Computed values

Calculations on ordered Mg0.5Zn0.5O (space group P3m1) (+2% equibiaxial strain in (0001)) with r²SCAN yield a strain energy of 5.613 meV/atom and a ⟨σ_∥⟩ (tension positive) of 3.656 GPa.
Calculations on MoCo2 (space group Cmcm) (at 15 GPa) with MACE-MPA-0 (machine-learned potential) (remark: without LO-TO splitting) yield a top zone-centre optical mode of 262 cm⁻¹.
With PBEsol, we obtain for MgTaNi2 (space group Fm-3m) (remark: without LO-TO splitting) a top zone-centre optical mode of 328 cm⁻¹.
Calculations on Cs2SrZnI2Br4 (space group I4/mmm) with LDA+U yield a theoretical VBM–CBM gap of 2.2 eV.